First-principles data

Q: What does PET-OMat-S (machine-learned potential) give for Co4MgTe2Se3 (P1, triclinic)?
A: The bulk modulus is 52 GPa.

Q: What does PBEsol give for chalcopyrite BeGeP2?
A: The bulk modulus is 90 GPa.

Q: What does PET-OMat-S (machine-learned potential) give for SnSi3O8 (Pmmm, orthorhombic)?
A: The bulk modulus is 233 GPa.

Q: What does LDA give for BiIn2SbS4 (P2/m, monoclinic)?
A: The bulk modulus is 51 GPa.